With HSE06 on r2SCAN geometries, we obtain for a Zn atom (bonded to 4 O; 2.87 Å from the defect) at interstitial H (charge -1; as H on metal; nearest metals Ga at 1.6 Å, In at 2.5 Å, In at 2.5 Å, Zn at 2.6 Å and Ga at 2.6 Å) in amorphous InGaZnO4 of low density (5.53 g/cm³) (remark: such values missed their lab check; a learned potential made the glass; usually not the lowest form at this charge; the sign means little, as η is near 1) a ⁶⁷Zn NQCC (C_Q) of -23.4 MHz.